Formula & System & Functional & Remark & I$_{IR}$ per cell (in-plane, x + y) [km/mol] \\
\hline
InP(110) (bare) & band of the symmetric Mo-O stretch of O bonded to In and Mo (one mode per cell) at the reacting site after the step MoO2Cl2 → MoO2Cl* + Cl*, 1.5 nm² surface cell & DFT-PBEsol & not checked against measurements; the product may have lower forms; rough, from few k-points & 730 \\